DFT results

Task: estimate the vdW-DF2 result for the (100) BaRuIrGe<sub>2</sub> surface [I-4m2] (t<sub>film</sub> = 4.3 Å) (remark: doubtful).
Answer: density of states N(E) averaged over approximately E<sub>F</sub> ± 0.2 eV 0.854 states/eV per atom